Relaxed structures from a DFT study of these cases:
- bis(ethylcyclopentadienyl)ruthenium adsorbed on a full inhibitor layer of diethyl sulfide (bound by Et2S → C2H5S* + C2H5*; 2.2 per nm²) on bare TiN(100)
- the reaction [C2H5S]* + Ru(EtCp)2 → EtCp* + [C2H5S]Ru(EtCp) (Ru(EtCp)2 = bis(ethylcyclopentadienyl)ruthenium) at a full inhibitor layer of diethyl sulfide (bound by Et2S → C2H5S* + C2H5*; 2.2 per nm²) on bare TiN(100)
- bis(ethylcyclopentadienyl)ruthenium adsorbed on a full inhibitor layer of diethyl sulfide (bound by Et2S → C2H5S* + C2H5*; 2.2 per nm²), less one molecule per cell, on bare TiN(100)
- the reaction Ru(EtCp)2 → C14H17Ru* + H* (by C-H scission, on the surface's metal atoms; Ru(EtCp)2 = bis(ethylcyclopentadienyl)ruthenium) at a full inhibitor layer of diethyl sulfide (bound by Et2S → C2H5S* + C2H5*; 2.2 per nm²), less one molecule per cell, on bare TiN(100)
- the reaction [C2H5S]* + Ru(EtCp)2 → EtCp* + [C2H5S]Ru(EtCp) (Ru(EtCp)2 = bis(ethylcyclopentadienyl)ruthenium) at a full inhibitor layer of diethyl sulfide (bound by Et2S → C2H5S* + C2H5*; 2.2 per nm²), less one molecule per cell, on bare TiN(100)

They can include metastable forms and reference structures, such as a clean host or a free molecule. Learned potentials proposed many of the starting structures, and made any amorphous part.

A slab (C12H30N80S3Ti80), relaxed in r2SCAN+rVV10 with the first 80 atoms held:
205
Lattice="13.3585 0 0 0 13.3585 0 0 0 25" pbc="T T F"
N 0 0 6
N 6.679 0 6
Ti 4.676 0.668 6
Ti 11.355 0.668 6
N 2.672 1.336 6
N 9.351 1.336 6
Ti 0.668 2.004 6
Ti 7.347 2.004 6
N 5.343 2.672 6
N 12.023 2.672 6
Ti 3.34 3.34 6
Ti 10.019 3.34 6
N 1.336 4.008 6
N 8.015 4.008 6
Ti 6.011 4.676 6
Ti 12.691 4.676 6
N 4.008 5.343 6
N 10.687 5.343 6
Ti 2.004 6.011 6
Ti 8.683 6.011 6
N 0 6.679 6
N 6.679 6.679 6
Ti 4.676 7.347 6
Ti 11.355 7.347 6
N 2.672 8.015 6
N 9.351 8.015 6
Ti 0.668 8.683 6
Ti 7.347 8.683 6
N 5.343 9.351 6
N 12.023 9.351 6
Ti 3.34 10.019 6
Ti 10.019 10.019 6
N 1.336 10.687 6
N 8.015 10.687 6
Ti 6.011 11.355 6
Ti 12.691 11.355 6
N 4.008 12.023 6
N 10.687 12.023 6
Ti 2.004 12.691 6
Ti 8.683 12.691 6
Ti 0 0 8.112
Ti 6.679 0 8.112
N 4.676 0.668 8.112
N 11.355 0.668 8.112
Ti 2.672 1.336 8.112
Ti 9.351 1.336 8.112
N 0.668 2.004 8.112
N 7.347 2.004 8.112
Ti 5.343 2.672 8.112
Ti 12.023 2.672 8.112
N 3.34 3.34 8.112
N 10.019 3.34 8.112
Ti 1.336 4.008 8.112
Ti 8.015 4.008 8.112
N 6.011 4.676 8.112
N 12.691 4.676 8.112
Ti 4.008 5.343 8.112
Ti 10.687 5.343 8.112
N 2.004 6.011 8.112
N 8.683 6.011 8.112
Ti 0 6.679 8.112
Ti 6.679 6.679 8.112
N 4.676 7.347 8.112
N 11.355 7.347 8.112
Ti 2.672 8.015 8.112
Ti 9.351 8.015 8.112
N 0.668 8.683 8.112
N 7.347 8.683 8.112
Ti 5.343 9.351 8.112
Ti 12.023 9.351 8.112
N 3.34 10.019 8.112
N 10.019 10.019 8.112
Ti 1.336 10.687 8.112
Ti 8.015 10.687 8.112
N 6.011 11.355 8.112
N 12.691 11.355 8.112
Ti 4.008 12.023 8.112
Ti 10.687 12.023 8.112
N 2.004 12.691 8.112
N 8.683 12.691 8.112
N 6.673 0.007 10.243
Ti 4.716 0.676 10.228
Ti 11.368 0.676 10.211
N 2.678 1.333 10.235
N 9.345 1.343 10.245
Ti 0.646 1.99 10.199
Ti 7.317 1.987 10.231
Ti 3.361 3.346 10.205
Ti 10.045 3.354 10.229
N 1.335 4.017 10.238
N 8.023 4.008 10.247
Ti 6.011 4.681 10.219
Ti 12.656 4.671 10.229
N 10.693 5.337 10.243
Ti 2.043 6.044 10.226
Ti 8.737 6.02 10.23
Ti 4.646 7.342 10.23
Ti 11.345 7.33 10.238
Ti 0.675 8.678 10.24
Ti 7.362 8.682 10.239
N 5.346 9.354 10.248
Ti 3.325 9.98 10.233
Ti 10.025 10.002 10.203
N 8.009 10.69 10.235
Ti 6.006 11.392 10.224
Ti 12.692 11.353 10.246
N 3.995 12.021 10.247
N 10.675 12.026 10.235
Ti 1.986 12.686 10.228
Ti 8.637 12.702 10.22
N 5.344 2.683 10.269
N 12.024 2.667 10.267
N 4.018 5.34 10.264
N 0.006 6.671 10.251
N 6.691 6.683 10.251
N 2.667 8.015 10.25
N 9.358 8.02 10.269
N 12.025 9.345 10.274
N 1.333 10.682 10.255
N 13.353 13.352 10.263
Ti 2.669 1.326 12.212
Ti 9.328 1.327 12.233
N 0.72 2.029 12.238
N 3.287 3.312 12.245
Ti 1.346 4.008 12.207
Ti 8.034 4.018 12.243
Ti 6.709 6.701 12.235
Ti 5.339 9.343 12.237
N 9.983 10.087 12.233
Ti 7.995 10.699 12.228
Ti 4.003 12.027 12.235
Ti 10.685 12.024 12.213
N 11.293 0.642 12.273
N 6.08 4.711 12.27
Ti 0.011 6.672 12.255
N 11.387 7.29 12.294
N 0.649 8.684 12.35
Ti 1.314 10.688 12.259
N 8.674 12.693 12.347
Ti 13.351 0.019 12.373
N 4.66 0.677 12.376
N 7.342 2.027 12.367
Ti 12.046 2.622 12.361
Ti 5.322 2.717 12.368
N 10.025 3.31 12.35
N 12.714 4.657 12.376
Ti 4.044 5.324 12.37
N 2.02 5.989 12.353
N 8.699 6.026 12.358
N 4.691 7.344 12.385
Ti 9.396 8.036 12.372
N 7.352 8.695 12.399
Ti 11.995 9.349 12.373
N 3.341 10.024 12.375
N 5.994 11.352 12.366
N 12.672 11.357 12.425
N 2.001 12.691 12.388
Ti 6.659 0.021 12.523
Ti 10.704 5.312 12.53
Ti 2.679 7.997 12.527
S 12.981 1.362 14.544
S 4.747 4.109 14.56
S 10.756 8.701 14.57
C 6.753 0.118 14.672
H 2.394 3.595 14.697
H 8.678 3.92 14.672
C 10.537 5.088 14.656
H 0.263 7.375 14.673
C 2.387 7.917 14.661
H 10.261 11.064 14.653
H 8.498 1.422 14.813
H 8.007 9.947 14.781
H 10.944 0.166 14.936
H 3.548 1.367 14.95
H 11.234 4.282 14.919
H 1.377 6.008 14.94
H 6.003 0.864 14.96
H 2.265 8.956 14.999
H 8.47 5.637 15.064
H 10.923 6.004 15.118
C 1.216 7.07 15.145
H 3.324 7.551 15.102
H 6.413 12.516 15.082
H 8.845 13.068 15.089
C 9.143 4.785 15.185
C 8.103 0.494 15.259
C 10.092 10.217 15.333
C 3.246 3.472 15.38
C 11.717 0.577 15.593
C 8.618 10.107 15.679
C 3.359 2.022 15.809
H 10.596 2.36 16.083
H 12.196 13.095 16.1
H 3.054 4.121 16.237
H 9.125 4.511 16.248
H 1.021 7.159 16.221
H 10.687 10.414 16.228
H 8.259 11.01 16.179
H 8.076 0.685 16.339
H 2.434 1.691 16.287
H 8.437 9.249 16.329
H 4.191 1.881 16.501
C 11.114 1.546 16.594
H 10.395 1.036 17.239
H 11.889 1.986 17.222

A slab (C26H48N80RuS3Ti80), relaxed in r2SCAN+rVV10 with the first 80 atoms held:
238
Lattice="13.3585 0 0 0 13.3585 0 0 0 27.5" pbc="T T F"
N 0 0 6
N 6.679 0 6
Ti 4.676 0.668 6
Ti 11.355 0.668 6
N 2.672 1.336 6
N 9.351 1.336 6
Ti 0.668 2.004 6
Ti 7.347 2.004 6
N 5.343 2.672 6
N 12.023 2.672 6
Ti 3.34 3.34 6
Ti 10.019 3.34 6
N 1.336 4.008 6
N 8.015 4.008 6
Ti 6.011 4.676 6
Ti 12.691 4.676 6
N 4.008 5.343 6
N 10.687 5.343 6
Ti 2.004 6.011 6
Ti 8.683 6.011 6
N 0 6.679 6
N 6.679 6.679 6
Ti 4.676 7.347 6
Ti 11.355 7.347 6
N 2.672 8.015 6
N 9.351 8.015 6
Ti 0.668 8.683 6
Ti 7.347 8.683 6
N 5.343 9.351 6
N 12.023 9.351 6
Ti 3.34 10.019 6
Ti 10.019 10.019 6
N 1.336 10.687 6
N 8.015 10.687 6
Ti 6.011 11.355 6
Ti 12.691 11.355 6
N 4.008 12.023 6
N 10.687 12.023 6
Ti 2.004 12.691 6
Ti 8.683 12.691 6
Ti 0 0 8.112
Ti 6.679 0 8.112
N 4.676 0.668 8.112
N 11.355 0.668 8.112
Ti 2.672 1.336 8.112
Ti 9.351 1.336 8.112
N 0.668 2.004 8.112
N 7.347 2.004 8.112
Ti 5.343 2.672 8.112
Ti 12.023 2.672 8.112
N 3.34 3.34 8.112
N 10.019 3.34 8.112
Ti 1.336 4.008 8.112
Ti 8.015 4.008 8.112
N 6.011 4.676 8.112
N 12.691 4.676 8.112
Ti 4.008 5.343 8.112
Ti 10.687 5.343 8.112
N 2.004 6.011 8.112
N 8.683 6.011 8.112
Ti 0 6.679 8.112
Ti 6.679 6.679 8.112
N 4.676 7.347 8.112
N 11.355 7.347 8.112
Ti 2.672 8.015 8.112
Ti 9.351 8.015 8.112
N 0.668 8.683 8.112
N 7.347 8.683 8.112
Ti 5.343 9.351 8.112
Ti 12.023 9.351 8.112
N 3.34 10.019 8.112
N 10.019 10.019 8.112
Ti 1.336 10.687 8.112
Ti 8.015 10.687 8.112
N 6.011 11.355 8.112
N 12.691 11.355 8.112
Ti 4.008 12.023 8.112
Ti 10.687 12.023 8.112
N 2.004 12.691 8.112
N 8.683 12.691 8.112
N 6.676 0.009 10.246
Ti 4.706 0.649 10.238
Ti 11.367 0.675 10.199
N 2.677 1.333 10.244
N 9.341 1.347 10.231
Ti 0.641 1.985 10.207
Ti 7.307 1.99 10.219
Ti 3.365 3.343 10.207
Ti 10.046 3.363 10.218
N 1.334 4.013 10.236
N 8.024 4.011 10.24
Ti 6.012 4.691 10.207
Ti 12.654 4.675 10.216
N 10.692 5.341 10.234
Ti 2.043 6.038 10.209
Ti 8.735 6.026 10.226
N 0.006 6.672 10.243
N 6.691 6.688 10.249
Ti 4.646 7.342 10.228
Ti 11.342 7.329 10.229
Ti 0.678 8.68 10.248
Ti 7.361 8.685 10.24
Ti 10.028 9.998 10.199
N 8.005 10.691 10.237
Ti 5.983 11.399 10.226
N 10.674 12.023 10.231
Ti 2.013 12.672 10.242
Ti 8.633 12.7 10.208
N 5.343 2.679 10.268
N 12.02 2.672 10.256
N 4.019 5.34 10.258
N 2.67 8.015 10.251
N 9.357 8.022 10.267
N 12.026 9.344 10.271
N 5.348 9.353 10.253
Ti 3.331 10.005 10.253
N 1.335 10.682 10.272
Ti 12.702 11.355 10.258
N 3.994 12.02 10.262
N 0.004 13.35 10.267
N 11.277 0.646 12.249
Ti 9.346 1.333 12.209
Ti 2.691 1.401 12.212
Ti 1.329 4.013 12.202
Ti 8.04 4.02 12.226
N 6.086 4.714 12.25
Ti 0.009 6.681 12.245
Ti 6.707 6.704 12.235
Ti 5.345 9.326 12.247
N 9.982 10.083 12.241
Ti 7.994 10.701 12.226
Ti 10.668 12.01 12.208
Ti 13.238 0.072 12.345
N 0.71 2.032 12.266
N 7.347 2.049 12.331
N 3.292 3.32 12.273
N 2.018 5.973 12.305
N 11.385 7.286 12.273
N 3.337 9.986 12.344
Ti 1.293 10.589 12.288
N 8.683 12.699 12.337
N 4.674 0.688 12.386
Ti 5.344 2.727 12.362
Ti 12.026 2.66 12.357
N 10.016 3.326 12.36
N 12.708 4.662 12.361
Ti 4.038 5.298 12.364
N 8.699 6.026 12.354
N 4.698 7.34 12.385
Ti 9.396 8.036 12.371
N 0.653 8.668 12.379
N 7.359 8.696 12.412
Ti 11.968 9.345 12.371
N 6.025 11.362 12.375
N 12.663 11.357 12.428
Ti 4.112 12.006 12.443
Ti 6.707 0.062 12.541
Ti 10.706 5.319 12.531
Ti 2.697 7.953 12.527
N 1.964 12.721 12.505
H 2.102 12.537 13.524
H 10.614 0.276 14.619
S 12.689 1.486 14.566
S 4.838 4.169 14.553
C 2.43 7.59 14.637
S 10.784 8.64 14.559
C 3.987 11.821 14.585
C 6.998 0.321 14.654
C 10.638 5.17 14.662
H 1.13 5.839 14.688
H 0.246 7.385 14.708
H 7.665 1.175 14.827
H 8.618 4.315 14.823
H 2.88 2.81 14.927
H 11.224 4.275 14.905
H 4.421 9.625 14.863
H 0.308 9.664 14.875
H 10.582 11.022 14.891
H 6.008 0.643 15
H 3.312 7.035 14.987
H 11.186 6.025 15.073
C 1.156 6.871 15.06
H 2.479 8.588 15.088
H 13.24 12.326 15.112
H 8.714 6.041 15.174
H 9.049 10.18 15.153
H 6.905 11.571 15.207
H 8.532 12.27 15.204
C 9.252 5.095 15.284
C 4.328 10.616 15.297
H 3.681 0.517 15.435
C 11.221 0.775 15.388
C 10.121 10.142 15.357
C 7.483 12.473 15.435
H 9.95 2.523 15.453
C 3.434 3.537 15.535
C 3.921 12.834 15.605
H 2.758 4.373 15.731
C 0.545 10.28 15.73
C 0.295 11.679 15.871
C 10.381 1.791 16.137
H 1.019 6.791 16.146
H 11.577 13.352 16.062
Ru 2.451 11.316 16.152
H 9.27 4.851 16.354
H 7.418 12.612 16.523
H 9.561 1.29 16.66
H 4.656 2.146 16.66
H 6.789 9.307 16.697
C 4.508 10.877 16.691
C 3.902 2.914 16.84
H 10.98 2.335 16.869
C 10.37 10.163 16.856
C 4.253 12.274 16.877
H 0.44 0.832 17.027
C 1.089 9.807 16.962
H 11.438 10.144 17.075
H 1.382 8.793 17.179
C 0.684 12.087 17.187
H 9.906 9.299 17.335
H 9.941 11.07 17.293
H 3.06 2.456 17.368
H 4.348 3.67 17.487
H 4.449 8.93 17.528
C 6.472 9.665 17.679
C 4.956 9.882 17.713
C 0.532 0.078 17.813
H 4.292 12.8 17.821
H 7.008 10.595 17.88
C 1.172 10.916 17.854
H 11.759 13.256 18.235
H 1.44 0.317 18.375
H 6.778 8.926 18.422
H 4.65 10.215 18.709
C 12.686 0.141 18.757
H 1.544 10.885 18.867
H 12.578 1.138 19.188
H 12.797 12.785 19.576

A slab (C12H30N80S3Ti80), relaxed in r2SCAN+rVV10 with the first 80 atoms held:
205
Lattice="13.3585 0 0 0 13.3585 0 0 0 25" pbc="T T F"
N 0 0 6
N 6.679 0 6
Ti 4.676 0.668 6
Ti 11.355 0.668 6
N 2.672 1.336 6
N 9.351 1.336 6
Ti 0.668 2.004 6
Ti 7.347 2.004 6
N 5.343 2.672 6
N 12.023 2.672 6
Ti 3.34 3.34 6
Ti 10.019 3.34 6
N 1.336 4.008 6
N 8.015 4.008 6
Ti 6.011 4.676 6
Ti 12.691 4.676 6
N 4.008 5.343 6
N 10.687 5.343 6
Ti 2.004 6.011 6
Ti 8.683 6.011 6
N 0 6.679 6
N 6.679 6.679 6
Ti 4.676 7.347 6
Ti 11.355 7.347 6
N 2.672 8.015 6
N 9.351 8.015 6
Ti 0.668 8.683 6
Ti 7.347 8.683 6
N 5.343 9.351 6
N 12.023 9.351 6
Ti 3.34 10.019 6
Ti 10.019 10.019 6
N 1.336 10.687 6
N 8.015 10.687 6
Ti 6.011 11.355 6
Ti 12.691 11.355 6
N 4.008 12.023 6
N 10.687 12.023 6
Ti 2.004 12.691 6
Ti 8.683 12.691 6
Ti 0 0 8.112
Ti 6.679 0 8.112
N 4.676 0.668 8.112
N 11.355 0.668 8.112
Ti 2.672 1.336 8.112
Ti 9.351 1.336 8.112
N 0.668 2.004 8.112
N 7.347 2.004 8.112
Ti 5.343 2.672 8.112
Ti 12.023 2.672 8.112
N 3.34 3.34 8.112
N 10.019 3.34 8.112
Ti 1.336 4.008 8.112
Ti 8.015 4.008 8.112
N 6.011 4.676 8.112
N 12.691 4.676 8.112
Ti 4.008 5.343 8.112
Ti 10.687 5.343 8.112
N 2.004 6.011 8.112
N 8.683 6.011 8.112
Ti 0 6.679 8.112
Ti 6.679 6.679 8.112
N 4.676 7.347 8.112
N 11.355 7.347 8.112
Ti 2.672 8.015 8.112
Ti 9.351 8.015 8.112
N 0.668 8.683 8.112
N 7.347 8.683 8.112
Ti 5.343 9.351 8.112
Ti 12.023 9.351 8.112
N 3.34 10.019 8.112
N 10.019 10.019 8.112
Ti 1.336 10.687 8.112
Ti 8.015 10.687 8.112
N 6.011 11.355 8.112
N 12.691 11.355 8.112
Ti 4.008 12.023 8.112
Ti 10.687 12.023 8.112
N 2.004 12.691 8.112
N 8.683 12.691 8.112
N 6.683 0.002 10.245
Ti 11.356 0.648 10.234
Ti 4.715 0.68 10.226
N 2.677 1.336 10.235
Ti 0.641 2.001 10.199
Ti 7.322 1.975 10.231
Ti 3.359 3.347 10.206
Ti 10.05 3.346 10.239
N 1.331 4.021 10.241
N 8.023 3.996 10.245
Ti 6.004 4.677 10.215
Ti 12.648 4.68 10.23
N 10.691 5.342 10.248
Ti 2.029 6.046 10.238
Ti 8.728 5.994 10.217
N 6.682 6.676 10.243
Ti 4.638 7.336 10.23
Ti 11.353 7.335 10.239
N 9.349 8.015 10.236
Ti 0.676 8.683 10.244
Ti 7.335 8.68 10.219
N 5.342 9.354 10.242
Ti 3.333 9.977 10.224
Ti 10.032 10.023 10.205
N 1.337 10.687 10.248
N 8.009 10.686 10.237
Ti 6.01 11.398 10.221
Ti 12.693 11.367 10.226
N 3.999 12.023 10.243
Ti 1.99 12.689 10.231
Ti 8.664 12.692 10.238
N 13.356 0.003 10.268
N 9.35 1.337 10.254
N 5.345 2.68 10.265
N 12.02 2.662 10.271
N 4.009 5.339 10.269
N 0.003 6.678 10.252
N 2.664 8.017 10.251
N 12.027 9.352 10.268
N 10.68 12.017 10.268
Ti 2.673 1.33 12.213
N 0.723 2.03 12.232
N 3.284 3.313 12.25
Ti 1.339 4.016 12.215
Ti 8.038 4.009 12.23
Ti 6.686 6.688 12.224
Ti 9.346 8.007 12.222
Ti 5.338 9.341 12.23
N 9.954 9.987 12.246
Ti 7.996 10.69 12.224
Ti 4.009 12.032 12.229
N 11.299 0.621 12.296
Ti 9.341 1.305 12.254
N 6.074 4.704 12.263
N 12.702 4.66 12.349
Ti 13.347 6.696 12.264
N 3.353 10.029 12.337
Ti 1.345 10.693 12.259
N 12.741 11.391 12.284
Ti 13.346 0.039 12.373
N 4.665 0.679 12.378
N 7.342 2.021 12.355
Ti 12.04 2.644 12.379
Ti 5.336 2.713 12.367
N 10.025 3.322 12.401
Ti 4.03 5.308 12.376
N 2.006 6.002 12.386
N 8.685 6.009 12.369
N 4.687 7.339 12.384
N 11.35 7.369 12.351
N 0.649 8.688 12.357
N 7.339 8.682 12.383
Ti 12.007 9.385 12.365
N 5.997 11.35 12.367
Ti 10.709 11.97 12.365
N 2.014 12.698 12.392
N 8.681 12.671 12.371
Ti 6.658 0.021 12.527
Ti 10.697 5.332 12.53
Ti 2.68 7.999 12.528
S 12.933 1.535 14.541
S 4.804 4.044 14.557
S 11.497 10.653 14.561
C 6.808 0.082 14.674
H 8.887 0.751 14.729
C 10.963 5.484 14.667
H 13.114 5.851 14.676
C 2.521 8.238 14.663
H 9.427 9.44 14.69
H 1.176 9.966 14.688
H 2.991 2.466 14.773
H 1.901 4.744 14.771
H 12.128 7.317 14.896
H 11.006 4.447 15.027
H 1.784 7.49 14.986
H 2.889 10.364 14.976
H 6.941 12.399 14.996
H 11.001 0.228 15.108
H 5.841 0.409 15.077
H 7.701 2.02 15.087
H 10.054 5.928 15.097
C 12.194 6.25 15.136
H 3.477 7.935 15.11
C 7.924 0.959 15.226
C 2.111 9.617 15.163
C 3.372 3.283 15.398
C 10.107 9.871 15.439
C 11.613 0.95 15.655
C 2.264 4.274 15.693
H 8.984 11.697 15.728
H 10.987 1.809 15.905
H 10.51 9.043 16.026
H 1.417 3.779 16.175
H 12.374 6.183 16.216
H 1.894 9.646 16.238
H 8.12 0.805 16.295
H 3.746 2.827 16.317
H 2.619 5.087 16.329
C 9.363 10.86 16.319
H 12.776 12.786 16.649
H 8.517 10.38 16.817
C 12.188 0.309 16.906
H 10.025 11.267 17.085
H 12.828 1.009 17.446
H 11.381 13.356 17.575

A slab (C17H34N80S2Ti80), relaxed in r2SCAN+rVV10 with the first 80 atoms held:
213
Lattice="13.3585 0 0 0 13.3585 0 0 0 27.5" pbc="T T F"
N 0 0 6
N 6.679 0 6
Ti 4.676 0.668 6
Ti 11.355 0.668 6
N 2.672 1.336 6
N 9.351 1.336 6
Ti 0.668 2.004 6
Ti 7.347 2.004 6
N 5.343 2.672 6
N 12.023 2.672 6
Ti 3.34 3.34 6
Ti 10.019 3.34 6
N 1.336 4.008 6
N 8.015 4.008 6
Ti 6.011 4.676 6
Ti 12.691 4.676 6
N 4.008 5.343 6
N 10.687 5.343 6
Ti 2.004 6.011 6
Ti 8.683 6.011 6
N 0 6.679 6
N 6.679 6.679 6
Ti 4.676 7.347 6
Ti 11.355 7.347 6
N 2.672 8.015 6
N 9.351 8.015 6
Ti 0.668 8.683 6
Ti 7.347 8.683 6
N 5.343 9.351 6
N 12.023 9.351 6
Ti 3.34 10.019 6
Ti 10.019 10.019 6
N 1.336 10.687 6
N 8.015 10.687 6
Ti 6.011 11.355 6
Ti 12.691 11.355 6
N 4.008 12.023 6
N 10.687 12.023 6
Ti 2.004 12.691 6
Ti 8.683 12.691 6
Ti 0 0 8.112
Ti 6.679 0 8.112
N 4.676 0.668 8.112
N 11.355 0.668 8.112
Ti 2.672 1.336 8.112
Ti 9.351 1.336 8.112
N 0.668 2.004 8.112
N 7.347 2.004 8.112
Ti 5.343 2.672 8.112
Ti 12.023 2.672 8.112
N 3.34 3.34 8.112
N 10.019 3.34 8.112
Ti 1.336 4.008 8.112
Ti 8.015 4.008 8.112
N 6.011 4.676 8.112
N 12.691 4.676 8.112
Ti 4.008 5.343 8.112
Ti 10.687 5.343 8.112
N 2.004 6.011 8.112
N 8.683 6.011 8.112
Ti 0 6.679 8.112
Ti 6.679 6.679 8.112
N 4.676 7.347 8.112
N 11.355 7.347 8.112
Ti 2.672 8.015 8.112
Ti 9.351 8.015 8.112
N 0.668 8.683 8.112
N 7.347 8.683 8.112
Ti 5.343 9.351 8.112
Ti 12.023 9.351 8.112
N 3.34 10.019 8.112
N 10.019 10.019 8.112
Ti 1.336 10.687 8.112
Ti 8.015 10.687 8.112
N 6.011 11.355 8.112
N 12.691 11.355 8.112
Ti 4.008 12.023 8.112
Ti 10.687 12.023 8.112
N 2.004 12.691 8.112
N 8.683 12.691 8.112
N 6.68 0.003 10.24
Ti 4.713 0.651 10.211
Ti 11.363 0.67 10.221
N 2.679 1.332 10.237
Ti 0.647 1.996 10.196
Ti 7.338 1.986 10.232
N 5.349 2.678 10.235
Ti 3.349 3.335 10.217
N 1.337 4.017 10.236
Ti 6.037 4.704 10.221
Ti 12.657 4.666 10.223
N 4.009 5.343 10.234
Ti 8.708 6.004 10.233
Ti 2.012 6.06 10.216
N 0 6.676 10.24
Ti 4.668 7.347 10.23
Ti 11.359 7.339 10.239
N 2.667 8.02 10.241
Ti 0.661 8.688 10.243
Ti 7.338 8.653 10.228
N 5.345 9.357 10.239
Ti 3.324 9.979 10.222
Ti 10.038 10.008 10.218
N 8.014 10.678 10.244
Ti 12.69 11.344 10.245
Ti 6.018 11.383 10.228
N 3.997 12.013 10.243
N 10.676 12.023 10.246
Ti 1.984 12.695 10.238
Ti 8.645 12.699 10.233
N 9.35 1.343 10.253
N 12.017 2.666 10.265
Ti 10.032 3.361 10.251
N 8.023 4.005 10.267
N 10.692 5.344 10.26
N 6.683 6.678 10.267
N 9.352 8.011 10.254
N 12.024 9.349 10.261
N 1.334 10.689 10.252
N 13.352 13.354 10.27
Ti 2.68 1.334 12.221
Ti 9.33 1.329 12.249
N 0.73 2.029 12.23
Ti 5.341 2.67 12.222
Ti 1.357 4.004 12.209
Ti 4.003 5.345 12.222
Ti 5.349 9.338 12.233
Ti 8.001 10.692 12.243
Ti 4.005 12.024 12.229
Ti 10.688 12.012 12.236
N 11.295 0.637 12.285
N 4.664 0.668 12.345
Ti 8.024 4.046 12.301
N 12.723 4.644 12.298
N 5.987 4.656 12.298
Ti 0.016 6.678 12.255
N 11.362 7.347 12.306
N 4.665 7.352 12.336
Ti 9.341 8.002 12.264
N 0.667 8.682 12.333
N 7.342 8.682 12.33
N 3.347 10.031 12.331
N 9.994 10.026 12.319
Ti 1.324 10.696 12.269
Ti 13.35 0.04 12.367
N 7.344 2.02 12.354
Ti 12.04 2.636 12.37
N 3.346 3.34 12.381
N 10.031 3.333 12.421
N 2.008 6.008 12.366
N 8.701 6.014 12.36
Ti 6.678 6.665 12.426
N 6.002 11.347 12.37
N 12.683 11.366 12.382
N 2.007 12.699 12.395
N 8.675 12.683 12.368
Ti 6.664 0 12.509
Ti 10.737 5.327 12.543
Ti 2.679 8.027 12.526
Ti 11.999 9.346 12.475
H 13.093 6.872 14.441
S 12.947 1.536 14.541
H 5.835 9.028 14.545
C 11.328 5.568 14.599
H 8.375 9.76 14.567
C 6.639 0.221 14.661
H 0.102 5.138 14.745
H 5.242 6.336 14.69
C 6.327 6.314 14.722
C 2.582 8.279 14.661
H 1.265 10.025 14.678
H 10.337 11.188 14.758
H 5.995 1.086 14.871
H 8.525 1.284 14.872
H 6.734 4.106 14.918
C 12.752 5.945 14.95
S 11.747 9.243 14.859
C 7.091 5.125 15.023
H 10.647 6.345 14.955
H 1.847 7.544 15.012
H 2.989 10.4 14.961
H 12.04 11.623 15.027
H 10.92 0.365 15.085
H 11.066 4.636 15.108
H 3.545 7.981 15.097
H 6.12 12.718 15.103
C 7.088 7.428 15.207
C 2.198 9.669 15.154
H 8.642 12.911 15.2
C 7.995 0.427 15.317
C 6.572 8.825 15.344
H 7.203 10.907 15.294
C 11.248 10.93 15.325
C 7.639 9.91 15.37
H 10.356 2.724 15.583
C 8.284 5.52 15.607
C 11.622 0.978 15.659
C 8.304 6.936 15.692
H 9.078 4.864 15.929
H 12.88 6.223 16.003
H 9.117 7.534 16.082
H 1.977 9.705 16.227
C 10.898 2.134 16.325
H 5.971 8.899 16.26
H 8.214 9.869 16.296
H 12.09 0.331 16.403
H 7.934 0.646 16.391
H 11.6 2.796 16.834
C 10.971 11.036 16.816
H 10.174 1.766 17.056
H 10.266 10.267 17.135
H 10.55 12.013 17.067
H 11.892 10.897 17.385

A molecule (C9H14RuS), relaxed in r2SCAN+rVV10:
25
C9H14RuS
S 0.514 0.655 -2.234
C 0.339 -0.952 -3.087
C 0.422 -1.999 -1.995
H 1.136 -1.075 -3.824
H -0.618 -0.992 -3.611
H 1.412 -1.957 -1.489
H -0.398 -1.849 -1.247
H 0.307 -3.032 -2.329
Ru 0.666 -0.351 -0.215
C 1.444 1 1.178
C 0.021 0.895 1.345
C -0.962 2.016 1.233
C -2.32 1.604 0.68
C -0.256 -0.475 1.719
C 0.974 -1.185 1.798
C 2.024 -0.293 1.431
H 1.981 1.897 0.906
H -1.089 2.461 2.228
H -0.524 2.793 0.601
H -2.807 0.867 1.321
H -2.208 1.171 -0.315
H -2.983 2.468 0.609
H -1.234 -0.89 1.908
H 1.086 -2.235 2.02
H 3.072 -0.542 1.367
